Computed values

MgCd3Te4 (#215) / r2SCAN+rVV10 and r2SCAN / electron Fröhlich coupling constant 0.392 / polaron binding energy for electrons 8.6 meV / polaronic electron mass 0.13 m0 / Fröhlich α (holes) 0.904 / E_b (hole polaron) 20 meV / m* (hole polaron) 0.84 m0
LiGaCl3 (#62) / DFT (r2SCAN) / electron Fröhlich coupling constant 6.81 / Fröhlich α (holes) 6.75 / mean polar LO phonon energy 35 meV
Cu2CrS4 (#111) / r2SCAN+rVV10 and r2SCAN / electron Fröhlich coupling constant 0.260 / polaron binding energy for electrons 10 meV / polaronic electron mass 2.3 m0 / Fröhlich α (holes) 0.198 / E_b (hole polaron) 7.4 meV / m* (hole polaron) 0.84 m0
Ag2SiP2 (I-42d) / DFT (r2SCAN) / electron Fröhlich coupling constant 0.088 / polaron binding energy for electrons 3.5 meV / polaronic electron mass 0.19 m0 / Fröhlich α (holes) 0.102 / E_b (hole polaron) 4.0 meV / m* (hole polaron) 0.26 m0
Ba2SrSn2O7 (#139) / DFT (r2SCAN) / electron Fröhlich coupling constant 2.20 / polaron binding energy for electrons 113 meV / polaronic electron mass 0.57 m0 / mean polar LO phonon energy 50 meV
RbHSO4 (#14) / DFT (r2SCAN) / electron Fröhlich coupling constant 4.32 / polaron binding energy for electrons 163 meV / polaronic electron mass 1.5 m0 / mean polar LO phonon energy 36 meV
kotoite (Mg3(BO3)2) / DFT (r2SCAN) / electron Fröhlich coupling constant 1.94 / polaron binding energy for electrons 174 meV / polaronic electron mass 0.66 m0 / Fröhlich α (holes) 6.46 / mean polar LO phonon energy 87 meV
Na2PtSe2 (#36) / DFT (r2SCAN) / electron Fröhlich coupling constant 1.83 / polaron binding energy for electrons 38 meV / polaronic electron mass 0.97 m0 / Fröhlich α (holes) 2.22 / E_b (hole polaron) 46 meV / m* (hole polaron) 2.2 m0